Task: estimate the r2SCAN+rVV10 result for hexagonal WTa3Te8 (space group #187) (at 4 gigapascals).
Answer: DOS within ~0.4 eV of EF 0.534 states/eV per atom

Task: estimate the PBEsol result for Pt6HfGe4 (space group P-6m2).
Answer: minimum optical phonon frequency ω_min at the Γ point (imaginary modes negative) 41.75 1/cm